{"formula": "low-cristobalite SiO2(101) with 4.9 single silanol groups per square nanometre", "case": "reaction O-La(C5H5)2* + O3 → O-La(C5H5)(C5H5O3)* (oxidant's insertion; following O-H* + LaCp3 → O-La(C5H5)2* + CpH; the grafted La is bonded to two O and two OH of the surface), slab model with a 1.63 nm² lateral cell", "xc": "RPBE//r²SCAN+rVV10", "remark": "not checked against measurements; one determinant describes ozone poorly; other bonds change too", "forward barrier from an intermediate state [eV]": 0.81, "saddle-point energy relative to the separated reactants [eV]": 0.33, "activation energy of the reverse reaction starting from an intermediate [eV]": 0.66}